{"formula": "ZrVF6", "sg": "Fm-3m", "case": "temperature: 800", "xc": "PET-OMat, by classical dynamics", "mean linear thermal expansion from 300 K to 800 K in dynamics under a universal potential [10⁻⁶/K]": -0.7}
{"formula": "chalcopyrite GaLiTe2", "case": "temperature: 800", "xc": "PET-MAD, by classical dynamics", "mean linear thermal expansion from 300 K to 800 K in dynamics under a universal potential [10⁻⁶/K]": 17.3}
{"formula": "γ-AgMgSb", "case": "temperature: 800", "xc": "PET-MAD, by classical dynamics", "mean linear thermal expansion from 300 K to 800 K in dynamics under a universal potential [10⁻⁶/K]": 25.3}